{"compound": "AgCl6Fr2Sc", "space_group": "I4/mmm", "system": "S_Cl, on 1 of 18 sublattice sites", "method": "r2SCAN", "total magnetic moment per cell [μ_B]": 1, "largest single-site spin moment (m_max) [μ_B]": 0.625}
{"compound": "MnAlF5", "space_group": "Cmcm", "system": "Si substituting for Al, 1 in 6", "method": "RS-DDH", "total magnetic moment per cell [μ_B]": 29, "largest single-site spin moment (m_max) [μ_B]": 4.655}
{"compound": "Na2LiTlCl6", "space_group": "R3", "system": "neutral Na-on-Tl antisite, 40-atom cell", "method": "LDA", "total magnetic moment per cell [μ_B]": 2, "largest single-site spin moment (m_max) [μ_B]": 0.492}
{"compound": "lutetium dititanate", "space_group": "C2/m", "system": "Ca_Lu, on 1 of 6 sublattice sites", "method": "r2SCAN", "remark": "doubtful: the moment doesn't fit the electron count, so bands are partly filled on this k-mesh", "total magnetic moment per cell [μ_B]": 0.883, "largest single-site spin moment (m_max) [μ_B]": 0.076}